crystal  system  method  remark  log10 of the frequency factor D0 for diffusion in cm²/s, charge +2, 100–400 °C
O-site vacancy in 1:2 Ga:Zn amorphous oxide (cation atomic ratio)  156-atom model no. 7  DD-PBE0 + transition-state theory with r²SCAN prefactors  a learned potential made the glass; not checked against measurements; corrected for the glass's own relaxation  -0.4
an O vacancy in amorphous In-Ga-Zn oxide (In:Ga:Zn = 1:3:2)  168-atom sample no. 5  DD-PBE0 + transition-state theory with r²SCAN prefactors  a learned potential made the glass; not checked against measurements  -0.8